| compound | symmetry | case | theory | remark | result |
|---|---|---|---|---|---|
| cobalt monosilicide (CoSi) | P2₁3 | B bound to the Si vacancy, B coordination: 7 Co + 6 Si | DFT-r2SCAN | not checked against measurements | binding energy Eb between the vacancy and the B interstitial (zero-point vibrations omitted, positive if binding is favourable) 4.05 eV; binding energy Eb between the vacancy and the B interstitial (zero-point vibrations included, positive if binding is favourable) 4.12 eV |
| non-crystalline In-Zn oxide of metal composition In:Zn = 5:1 | - | O atom (bonded to 4 In at 2.15 to 2.32 Å), sample 6, generated by quenching, no defect introduced | r2SCAN with semicore states | such values missed their lab check; a learned potential made the glass | ¹⁷O quadrupolar coupling constant C_Q 1.79 MHz |
| SiH₃CH₃ on the Si-terminated tetragonal MoSi₂(112) surface at an initial O coverage of 12.1 atoms/nm² | - | in-plane cell area 1.24 nm² | RPBE//rev-vdW-DF2 | the same calculation in rev-vdW-DF2 missed its lab check on clean surfaces; the surface itself rearranges; the layer has a lower arrangement that the search missed; may include a further rebuilding of the surface | E_ads (negative if bound) -0.06 eV |
| beta-silicon nitride | P6₃/m | aluminum–vacancy complex (Al_{Si}–V_{N}), N site in a shell of 3 Si, mean radius 1.73 Å, charge states +2 and +1 with net moments of 0 μB and 1 μB respectively | DFT-HSE06 | one charge is never the lowest (negative U); such values missed their lab check | structural relaxation energy of the q = +2 state from the atomic positions of the q = +1 state 1.84 eV; S (q = +2, from the q = +1 geometry) 62; effective harmonic phonon energy of the q = +2 potential energy curve in the +2/+1 configuration coordinate diagram 27 meV; structural relaxation energy of the q = +1 state from the atomic positions of the q = +2 state 2.23 eV; S (q = +1, from the q = +2 geometry) 59; effective harmonic phonon energy of the q = +1 potential energy curve in the +2/+1 configuration coordinate diagram 35 meV |
| Mn4 cluster on Mo(110) | - | most stable configuration found, no reaction with the surface | r2SCAN+rVV10 | this method missed its lab check | energy gain per atom on clustering of isolated adatoms (positive if clustering is favorable) 0.23 eV; detachment energy of one atom to an isolated adatom 0.40 eV; Eb = (E_slab + n E_atom − E_cluster/slab)/n 3.54 eV; energy to split into supported clusters of 2 and 2 atoms 0.55 eV |
| pristine aluminum (111) substrate | - | N atom (bonded to 2 C and Si) of intact adsorbed SiMe2(NMe2)2, coverage 0.91 × 10¹⁴ cm⁻² | RPBE ΔSCF on r2SCAN+rVV10 geometries | its lab check passed, but had no case like this; the hole is probably overscreened in this small cell; a charge-transfer final state, so the main line may lie higher | N 1s core-level binding energy (CLBE, Fermi-level reference, aligned to one measured peak) 400.14 eV |
| aluminum nitride (AlN) | - | germanium–yttrium complex (Ge_{Al}–Y_{Al}), charge 0, spin 1/2, about C1 symmetry, nucleus: Y with 5 N at 2.16 to 2.93 Å, part of the defect, 2.92 Å from the atom with the most spin | DFT-HSE06 | this charge is never the stable one; the isotropic part lacks core polarization | A_iso(⁸⁹Y) -18.1 MHz; ⁸⁹Y dipolar hyperfine coupling constant T (A∥ = A_iso + 2T) -6.55 MHz |
| rutile stannic oxide | - | mercury replacing tin (Hg_{Sn}), global-minimum configuration found for each charge state | DFT-HSE06 | the supercell may bias an open shell's anisotropy; not checked against measurements | lowest principal value of the force dipole tensor at defect charge q = 0 (positive when it dilates the crystal) 4.6 eV; P2 (q = 0), elastic dipole tensor eigenvalue with P1 ≤ P2 ≤ P3 (positive for expansion) 5.6 eV; elastic dipole tensor, max. principal value (q = 0, > 0 for expansion) 8.7 eV |
| gas-phase dissociative electron attachment e⁻ + GeEtCl3 → GeCl3⁻ + C2H5 | - | - | CCSD(T)//ωB97X-D3(BJ) | not checked against measurements | thermodynamic threshold (T = 0 K) -0.49 eV |
| oxygen vacancy (V_O) close to the interface of ZnO(11-20) with amorphous Al₂O₃ | - | d = 3.9 Å from interface 2 into ZnO, NN: 4 Zn | DFT-HSE06 | one site in one model; this method missed its lab check | isotropic 67Zn hyperfine parameter at the most spin-polarized atom in charge state +1 106.0 MHz |
| Ge monovacancy in the vicinity of the Si₀.₅Ge₀.₅(001)/SiO₂ interface with Si₀.₅Ge₀.₅ epitaxially strained to Si | - | at a depth of 4.9 Å in the Si₀.₅Ge₀.₅ from interface 2, with 2 Ge + 2 Si as nearest neighbors | DFT-HSE06 | one site in one model; one charge is only metastable; a nearby site is lower; a lower state of another sort isn't counted; the defect moves or rebonds away from this site; this method missed its lab check; includes rebonding | vertical charge transition level above the Si₀.₅Ge₀.₅ VBM (charge -3 → -2) 1.03 eV; Franck-Condon relaxation energy in charge state -2 after the vertical transition from -3 0.25 eV; configuration-coordinate difference ΔQ between the -2 and -3 charge states 14.3 amu^½ Å |
| ditantalum nitride (Ta₂N) | P-31m | interstitial germanium (Geᵢ) diffusion | optB86b-vdW on r2SCAN geometries | not checked against measurements; a lower, disordered structure isn't counted | Em in the (001) plane 1.66 eV; activation energy for migration in three dimensions 2.38 eV; highest saddle-point energy along the Ge diffusion path relative to bulk Ge 6.80 eV; ΔE (true interstitial − most stable form, on a host atom's site) 0.43 eV; direct interstitial hopping barrier (no intermediate substitutional configuration) 1.23 eV |
| surface reaction CH₂C(O)CHC(CH)O_ads → CHC(O)CHC(CH)O_ads + H_ads on single-crystal Ir(100) | - | - | rev-vdW-DF2 | - | breaking C-H bond distance at the TS 1.48 Å; magnitude of the TS imaginary frequency with the slab atoms held fixed 748 cm⁻¹; net charge on the adsorbate at the saddle point (Bader partitioning) -0.99 e; ZPE correction to the forward barrier -0.15 eV |
| 6-layer stack of BN in Ab Bc Ab Ca Bc Ca stacking | - | stacking order: bottom → top, anions: uppercase | r2SCAN+rVV10 | not checked against measurements | areal binding energy per interlayer interface 21.71 meV Å⁻² |
| 3C-SiC(001)-2x1, H-covered except at the site | - | reaction C2H4(g) → C2H4* (addition to dangling bonds; one C atom bonds to each site) at the two atoms of one dimer (bare Si and bare Si), A = 1.52 nm² per surface cell | r2SCAN+rVV10 | its electronic state is in doubt; one of the step's bonds has already formed | ZPE correction to the adsorption energy of the unreacted adsorbed state 0.03 eV |
| non-crystalline In-Zn oxide of metal composition In:Zn = 1:2 | - | O atom (bonded to 1 In and 3 Zn at 1.92 to 2.22 Å), sample 6, generated by quenching, no defect introduced | r2SCAN with semicore states | such values missed their lab check; a learned potential made the glass | ¹⁷O quadrupolar coupling constant C_Q -2.03 MHz |